First-principles data

Within HSE06, Ca on Hf's site next to N on O's site in monoclinic HfO2 in P21/c (in its lowest form at each charge) (remark: the supercell may bias an open shell's anisotropy; not checked against measurements) is found to have a lowest eigenvalue of the elastic dipole tensor in charge state 0 (positive for lattice expansion) of 0.2 eV, a middle principal value of the elastic dipole tensor P_ij at q = 0 (positive = expands the crystal) of 11.3 eV and a maximum eigenvalue of the elastic dipole tensor P_ij for q = 0 (positive = expansive) of 19.1 eV.